one-shot HSE06 on r2SCAN+rVV10 orbitals and geometries run on isolated slab with 5 metal-atom layers built from bulk P21/c HfO₂ in the (-111) orientation, H₂O coverage of 4 per 44 Å² on each side (remark: not checked against measurements; some molecules are loosely bound and turn easily; sensitive to the arrangement of H; the k-mesh can miss a band edge) finished: electron affinity (from the bulk band edge, face with the higher vacuum level) = 0.46 eV, electron affinity (from the bulk band edge, face with the lower vacuum level) = 0.40 eV
one-shot HSE06 on r2SCAN+rVV10 orbitals and geometries run on a free-standing (101) film of 5 cation layers cut from tetragonal (P42/nmc) Hf0.5Zr0.5O2, indexed on a 3.6 × 3.6 × 5.2 Å cell, Hf and Zr in alternate planes, with 1 × (3 O replaced by 2 N) on each face per 45 Å² cell (remark: not checked against measurements; it may have no barrier to the lower form; only metastable; the k-mesh can miss a band edge) finished: electron affinity (from the bulk band edge, face with the higher vacuum level) = 2.51 eV, electron affinity (from the bulk band edge, face with the lower vacuum level) = 2.16 eV
r2SCAN+rVV10 run on isolated slab with 5 metal-atom layers built from bulk ferroelectric Pca21 ZrO₂ in the (011) orientation, uncapped clean surfaces, c-axis polar (remark: not checked against measurements; it may have no barrier to the lower form; only metastable; the k-mesh can miss a band edge) finished: electron affinity (from the bulk band edge, polarization's positive face) = 1.16 eV, electron affinity (from the bulk band edge, polarization's negative face) = 2.47 eV
one-shot HSE06 on r2SCAN+rVV10 orbitals and geometries run on free-standing brookite TiO₂(100) slab with 6 cation layers, 9.2 × 5.4 × 5.1 Å cell setting, surface peroxide formed by adding 1 O per face per 28 Å² cell (remark: not checked against measurements; one-shot gaps come out too wide in this compound; the k-mesh can miss a band edge) finished: electron affinity (mean of both faces) = 4.58 eV, calculated band gap (counting any surface states) = 4.29 eV